Simulation summary

| compound | case | method | d(Ta–H) at the TS (bond formed) [Å] | d(Si–Cl) at the TS (bond formed) [Å] | transition-state interatomic distance of the H–Si bond broken in the reaction [Å] | transition-state interatomic distance of the Ta–Cl bond broken in the reaction [Å] | νi(TS), lower bound [1/cm] |
|---|---|---|---|---|---|---|---|
| α-cristobalite SiO2(101) with 4.9 single Si-OH groups per nm² | reaction O-TaCl4* + SiH4 → O-TaHCl3* + SiH3Cl (ligand swap with a co-reactant; following O-H* + TaCl5 → O-TaCl4* + HCl; the grafted Ta is bonded to one O and one OH of the surface), 1.63 nm² cell | r²SCAN+rVV10 | 1.87 | 2.39 | 1.69 | 2.53 | 256 |